WMoS₂Se₂ (No. 156), biaxial ε_∥ = +1.5%, (0001) plane | LDA (VWN) (remark: doubtful: it includes the strain energy of another functional's geometry) | energy relative to the unstrained cell 14.17 meV/atom